DFT results

compound; space group; system; method; remark; workfunction [eV]; measured
monoclinic Ag₂CuIn₄; No. 12; (100) surface, 11.9 Å film; r²SCAN+SOC; doubtful; 3.92; -
tetragonal AsHfP; No. 129; (100) surface, 14.3 Å film; r²SCAN; -; 4.41; -
monoclinic NbPtS₂Se₂; No. 6; 2D sheet, 3 layers; HSE06+D3(BJ); doubtful; 5.13; -
Cr₂S₄Zr; -; (001)-oriented film, about 11 Å thick (on the ordered crystal's own axes); LDA; -; 4.71; -
MgSnZr; -; (001)-oriented film, about 8 Å thick (on the ordered crystal's own axes), with Ge for the outermost Sn; PBEsol; -; 4.10; -
Zr4CoPt; P4/mcc; (101) surface, 6.2 Å film; r²SCAN; -; 3.62; -
tetragonal Ag₂AuSe₄Si; No. 121; (100) surface, 8.7 Å film; HSE06; -; 6.25; -
tetragonal CoPt₂; No. 139; (100) surface, 6.7 Å film; r²SCAN; -; 4.77; -
GeIn₅; -; (010)-oriented film, about 8 Å thick; LDA; -; 4.14; -
hcp Al; P63/mmc; (10-11) surface, 6.5 Å film; r²SCAN+D3(BJ)-ATM; -; 4.17; Al (Fm-3m): work function = 4.25 eV
Mg4SnSb; P4/mmm; (101) surface, 15.7 Å film; PBEsol; -; 2.96; -
tetragonal Bi₂Eu₃F₄S₄; No. 139; 2D sheet, 1 layer; HSE06+D3(BJ); -; 3.29; -
MoReS4; -; neutral Mo vacancy (site 1 of 2) in a sheet, 36-atom cell; PBEsol; doubtful: a missing or small moment may come from starting with too little spin, or none; 4.83; -
orthorhombic AlGaMn₄; No. 65; (100) surface, 7.8 Å film; PBEsol; doubtful; 4.86; -
tetragonal Ba₃Sr₄; No. 139; (101) surface, 14.2 Å film; r²SCAN; -; 2.45; -
Al₄Rh₅Zr; -; (101)-oriented film, about 9 Å thick (on the ordered crystal's own axes), with In for the outermost Al; PBEsol; -; 4.02; -
tetragonal Ru₂Y₃Zn; No. 123; (110) surface, 9.6 Å film; HSE06; -; 3.55; -
tetragonal Au₂MgY; No. 123; (110) surface, 9.6 Å film; r²SCAN; -; 3.47; -
RuB; -; (10-10) film, about 12 Å thick, with C for the outermost B; r²SCAN; -; 5.00; -
Hf2CoSn; P21/m; (010) surface, 5.4 Å film; r²SCAN; -; 4.12; -
Ca3Mg2In2; Immm; (001) surface, 10.5 Å film; r²SCAN; -; 2.46; -
trigonal La₃P₂S; No. 164; (11-20) surface, 6.3 Å film; r²SCAN+SOC; -; 2.75; -
tetragonal C₄NbTa₂Ti; No. 119; (100) surface, 11.0 Å film; rev-vdW-DF2; -; 3.97; -
Sr2Sc2Bi2S; I4/mmm; (100) surface, 4.9 Å film; PBEsol; -; 2.62; -